We ran r2SCAN on Mg2Zn (I4/mmm) and found that its solar absorptivity of a planar surface is 14 %, its LSPR quality factor −ε′/ε″ (λ = 633 nm) is 2.10, its reflectivity at 633 nm is 87 %, its daylight transmittance at a film thickness of 10 nm is 17 %, its ΔR between polarizations at 633 nm is 1 points and its ratio of the second-largest to the largest principal plasma energy is 0.95.

We ran r2SCAN on TlNi$_2$Se$_2$ (#139) and found that its solar absorptivity of a planar surface is 58 % and its daylight transmittance at a film thickness of 200 nm is 0.0 %.